First-principles data

Compound & Space group & Case & Method & Remark & Ionisation energy [eV] \\
\hline
hexagonal VSSe & P6$_{3}$mc, No. 186 & free-standing 2D crystal, 1 monolayer & PBE+D3(BJ) & doubtful & 5.79 \\
orthorhombic SnSi$_{5}$(010) slab & Imm2, No. 44 & hydrogen-terminated film, 11.9 Å thick & LAK & - & 4.51 \\
W3S5Se & Cm & sheet, 2 layers & r²SCAN+D3(BJ) & doubtful & 5.08 \\
monoclinic BiInSb$_{2}$Te$_{6}$ & Cm, No. 8 & free-standing 2D crystal, N = 2 layers & LDA & doubtful & 5.21 \\